reaction Ir(hfac)(CO)* → Ir(hfac)* + CO* on Ir(100), hfac: hexafluoroacetylacetonate | harmonic transition-state theory on r²SCAN+rVV10//rev-vdW-DF2 (remark: the same calculation in rev-vdW-DF2 missed its lab check on barriers; a bond is so stretched that an adsorbate may be little more than its pieces; the barrier may be far too high, as the path may not begin at the reactant's lowest pose) | lg(k_fwd/s⁻¹) at 200 °C 7.7 | lg(k_fwd/s⁻¹) at 300 °C 8.6 | lg(k_fwd/s⁻¹) at 400 °C 9.2